Simulation summary

Crystal  Space group  Case  Method  Remark  Result
amorphous In-Zn-O with In:Zn = 1:1  -  O atom (bonded to 3 In and 1 Zn; 2.84 Å from the defect) at interstitial H (charge -1; as a hydroxyl; nearest metals In at 2.5 Å, In at 2.7 Å, In at 2.8 Å, In at 2.8 Å and In at 3.1 Å)  LAK on r²SCAN geometries  such values missed their lab check; a learned potential made the glass; it may ionize in a larger cell; metals trap two of the electrons, and in HSE06 such forms are almost never as stable as charge +1; the sign means little, as η is near 1  ¹⁷O quadrupole coupling C_Q (eQV_zz/h) -1.17 MHz
Al3Ir  P63/mmc  free-standing 0.56 nm diameter [10-10] nanowire, 12 atoms per repeat, as Al9Ir3  PBEsol on rescaled r²SCAN geometries  this method missed its lab check on elements' work functions; partly reconstructed from the ideal cut; counted from a Fermi level inside its gap  Φ 4.18 eV
AlN(0001) surface  P63mc  wurtzite structure, 19.9 Å slab, with a stepped cut in a cell of 6.21 × 6.21 Å at 60°, on one of the slab's two faces, for the outermost Al atom  r2SCAN  may depend on the slab's thickness  partial charge from Bader analysis 2.17 e; minimum Al-N distance 1.862 angstrom
wurtzite GaN  P63mc  Ca on Ga's site next to Ge on Ga's site, charge 0, atom: Ge with 4 N at 1.83 to 1.91 Å, part of the defect  PBEsol ΔSCF on r²SCAN geometries  such values missed their lab check  ΔE_B(Ge 2p) relative to Ge_Ga (q = +1) -0.53 eV
cubic SrTiO3  Pm-3m  substitutional Rh on the Ti site  DD-RSH-CAM  a further charge may be stable  lowest value of q among the stable charge states -1 e
Cl-substituted, OH-terminated amorphous Al2O3 (rearranged, 3.6 OH nm⁻² replaced)  -  1.11 nm² cell  rev-vdW-DF2//r²SCAN+rVV10  a rebuilt layer, which a real surface needn't reach; one patch of a glass that a learned potential made  shift of the vacuum level from the unmodified surface, relative to the potential deep in the slab 2.43 eV
Ga2O3 in the amorphous phase  -  O atom (bonded to 3 Ga; 2.97 Å from the defect) at an O vacancy holding one H (charge +1; as H on metal; the missing O was bonded to 3 Ga; nearest metals Ga at 1.7 Å, Ga at 1.9 Å, Ga at 2.8 Å, Ga at 2.9 Å and Ga at 3.2 Å)  LAK on r²SCAN geometries  such values missed their lab check; a learned potential made the glass  ¹⁷O quadrupole coupling C_Q (eQV_zz/h) 5.86 MHz
reaction Ni(EtCp)2* → Ni(cyclo[C(CHCH3)CHCHCHCH])(EtCp)* + H* on Ni/Si-terminated NiSi(111) precovered with 1.3 (EtCp) per nm²  -  1.54 nm² cell  harmonic transition-state theory on RPBE//rev-vdW-DF2  -  log10(k_f/s⁻¹) at 200 °C 7.3; log10(k_f/s⁻¹) at 300 °C 8.4; log10(k_f/s⁻¹) at 400 °C 9.3; log10(k_rev/s⁻¹) at 300 °C, per site at unit coverages 6.6